[DFT-r2SCAN] VGeO₄ (space group I-4, tetragonal): formation energy = -2.07 eV atom⁻¹